According to rev-vdW-DF2, NH2 adsorbed on TiN(111) terminated by a complete O layer on the sites of the next N layer (molecular adsorption, coverage 1.08 nm⁻²) (remark: not checked against measurements; an idealized termination; a bond of the surface opens) has an adsorption energy (negative if bound) of -2.83 eV.

At the r2SCAN with half a core hole level, an O atom (neighbours Ga at 1.94 Å (which has 5 O), Ga at 1.99 Å (5 O), In at 2.24 Å (5 O), In at 2.30 Å (6 O); 1.74 Å from the defect) at an O vacancy (charge +2; the missing O was bonded to 3 Ga; nearest metals Ga at 1.7 Å, Ga at 2.1 Å, Ga at 2.7 Å, Ga at 2.7 Å and In at 3.3 Å) in amorphous InGaZnO4 generated with a cooling rate of 3 K/ps (spectrum broadened by 1 eV, photon energies calibrated using the experimental ZnO peak) (remark: such values missed their lab check; a learned potential made the glass; includes a lasting rearrangement of the glass) shows an onset of the O K-edge absorption (where the cross-section reaches 0.25 Mb) of 532.10 eV, a centroid of the O K-edge absorption (over 528 to 548 eV) of 539.09 eV, a peak energy of the O K-edge absorption (1st of 2 peaks) of 534.0 eV and a peak energy of the O K-edge absorption (2nd of 2 peaks) of 540.9 eV.

According to a mean-field microkinetic model on rev-vdW-DF2 (worse than guessing on published processes), AB-type thermal ALD of Rh on Rh(211) (A = Rh(C2H4)2Cp, B = H2O) (doses: 10 Pa for 2 s then 100 Pa for 10 s, with 5 s purges) (remark: this model missed its lab check; every site acts as a step edge in the model; the precursor already loosens a ligand as it lands; the model has no sink for the precursor's carbon, so any that stays limits growth; no sign that the precursor is stable; rests on which adsorbates are assumed to crowd each other; the precursor may go on decomposing, so the real window may end far lower; the film may be impure) has a highest temperature of the ALD window (scanned from 50 to 400 °C) of 400 °C.

According to r2SCAN + T-matrix and Boltzmann transport, an O substitutional (O_Ge) in germanium (Ge) (neutral charge state, relaxed off-site O configuration) (remark: this method missed its lab check; rough, as it's largely extrapolated to long waves; rough, as an atom is too loosely held to be harmonic; sensitive to a small gap between the defect's levels) has a lattice thermal conductivity at 300 K (1e21 defects/cm³) of 7.18 W/(m K).

According to harmonic transition-state theory on RPBE//rev-vdW-DF2, HCHO(a) → HCO(a) + H(a) on NiAl(110)-Al/Ni has a log10 of the forward rate constant in s⁻¹ (200 °C) of 7.2, a log10 of the forward rate constant in s⁻¹ (300 °C) of 8.3, a log10 of the forward rate constant in s⁻¹ (400 °C) of 9.1, a log10 of the backward rate constant in s⁻¹ (300 °C, per site at unit coverages) of 7.9 and a log10 of the reaction probability per collision from the gas (300 °C) of -6.0.

At the DFT (r2SCAN) level, the intrinsic stacking fault on (111) in boron arsenide (BAs) (space group F-43m) (3% compressive strain normal to the plane, including the work done against the constant normal stress, periodic repeat of 46 Å) (remark: not checked against measurements; a shift away from the gap comes only from the repetition) shows a calculated band gap narrowing of -0.029 eV, a valence band edge relative to the perfect crystal's of -0.021 eV and a conduction band edge relative to the perfect crystal's of 0.009 eV.

According to ωB97M-V//ωB97X-D3(BJ), the electron-impact fragmentation of GaClBr2 gas into the cation GaClBr⁺ and the atomic anion Br⁻ (remark: not checked against measurements) has a thermochemical threshold energy at 0 K of 8.16 eV.

At the hybrid DFT (HSE06) level, a Mo dopant on a B site (Mo_B) in h-boron nitride (space group P63/mmc) shows a distance from the Mo atom to its nearest neighbour, N (charge +2) of 1.82 Å, a displacement of the Mo atom from the lattice site (charge +2) of 1.06 Å, a distance from the Mo atom to its nearest neighbour, N (charge +1) of 1.88 Å, a displacement of the Mo atom from the lattice site (charge +1) of 1.15 Å, a distance from the Mo atom to its nearest neighbour, N (charge 0) of 1.97 Å and a displacement of the Mo atom from the lattice site (charge 0) of 1.24 Å.

At the rev-vdW-DF2 level, the reaction SiH3CH3* → SiH2CH3* + H* on Si-terminated HfSi(210) (axes b < c < a) (remark: not checked against measurements) shows a reaction energy (each species adsorbed separately) of -0.11 eV.

At the DFT (PBEsol) level, perovskite SrTiO3 with 1 La for Sr and 1 N for O in 8 formula units (lowest arrangement found, stress-free, space group P1, pseudocubic axes a ≤ b ≤ c, single domain at 0 K and fixed strain) (remark: the same calculation in r2SCAN+rVV10 missed its lab check; a very soft mode makes the permittivity uncertain along one axis; functionals disagree on whether it's polar; the cell is polar, so this may be a frozen ferroelectric's response; omits the quantum motion that keeps real SrTiO3 non-polar) shows a mean static permittivity of 293, a static permittivity along a of 321, a static permittivity along b of 220 and a static permittivity along c of 338.

At the ωB97M-V/SMD//B3LYP-D4 level, the intermediate in the aqueous cleavage of the Ga-O bond of Ga(OH)2(H2O)-OIn(OH)2(H2O) (a cluster model of an oxide of In, Ga, Zn or Sn, such as IGZO or ITO) by F⁻ (3 further explicit waters, etchant at 1 mol/L, a path on which the metal first binds the new group; at this point: with the bond whole and a new group other than water on the metal) shows a Ga-O Wiberg bond order (bond to the leaving group) of 0.52, an intrinsic atomic orbital charge on the central Ga of 1.33 e, an intrinsic atomic orbital charge on the leaving O of -0.87 e and a Ga-F Wiberg bond order (new bond) of 0.43.

At the DFT (r2SCAN) level, an In atom (neighbours O at 2.06, 2.10, 2.11, 2.12 and 2.29 Å; nearest metal Ga at 3.06 Å; 2.41 Å from the defect) at an O vacancy (charge +2; the missing O was bonded to 3 In and 1 Zn; nearest metals In at 2.4 Å, In at 2.5 Å, In at 2.6 Å, Zn at 2.8 Å and In at 3.5 Å) in non-crystalline In–Ga–Zn oxide with [In]:[Ga]:[Zn] = 3:1:2 (remark: not checked against measurements; a learned potential made the glass; without the cell's charged background, about 0.2 eV higher per unit of positive charge; with the core hole its sign may differ) shows an initial-state In 1s binding-energy shift (relative to its element's mean in the defect-free film) of -0.03 eV and an initial-state In 1s binding-energy shift (relative to the same atom without the defect) of 0.52 eV.